First-principles data

Task: estimate the r2SCAN+rVV10 result for P42/nmc Hf0.5Zr0.5O2 containing 1.56% uncompensated V_O per O site (in-plane cell vectors of the polar phase's (001) plane scaled by -2% biaxial strain, own orientation of lowest energy, one special quasi-random Hf16Zr16O63 cell).
Answer: mean Born effective charge of Hf 5.36 e, mean Born effective charge of Zr 5.28 e and mean Born effective charge of O -2.70 e

Task: estimate the r2SCAN+rVV10 result for Hf0.5Zr0.5O2 (T phase, P42/nmc symmetry) (in-plane cell vectors of the polar phase's (101) plane scaled by +2% biaxial strain, own orientation of lowest energy, one special quasi-random Hf16Zr16O64 cell) (remark: the tetragonal cell is distorted, and is tetragonal only on average).
Answer: mean Born effective charge of Hf 5.25 e, mean Born effective charge of Zr 5.36 e and mean Born effective charge of O -2.65 e

Task: estimate the r2SCAN+rVV10 result for HfO2 (T phase, P42/nmc symmetry) (in-plane cell vectors of the polar phase's (111) plane scaled by -3% biaxial strain, own orientation of lowest energy) (remark: the tetragonal cell is distorted, and is tetragonal only on average).
Answer: mean Born effective charge of Hf 5.00 e and mean Born effective charge of O -2.50 e

Q: What does r2SCAN+rVV10 give for polar orthorhombic HfO2 (S.G. 29, Pca21), 1.56% O site vacancies, uncompensated (Hf32O63 cell, film with (111) orientation at 0% equibiaxial strain)?
A: The mean Born effective charge of Hf is 5.17 e and the mean Born effective charge of O is -2.63 e.

Q: What does r2SCAN+rVV10 give for N-doped Pca2₁ HfO2 with N substituting on 3.12% of the anion sublattice and compensating O vacancies on 1.56% of O sites (Hf32O61N2 cell, film with (111) orientation at 0% equibiaxial strain)?
A: The mean Born effective charge of Hf is 5.16 e, the mean Born effective charge of O is -2.60 e and the mean Born effective charge of N is -3.05 e.